Calculated properties

At the r2SCAN meta-GGA level, Mo at the Σ3 (112)[1-10] symmetric tilt grain boundary in fcc Rh (one solute atom per 0.71 nm²) (remark: this method missed its lab check) shows a lowest segregation energy, referenced to a substitutional site in bulk Rh (negative values favour segregation) of 0.06 eV.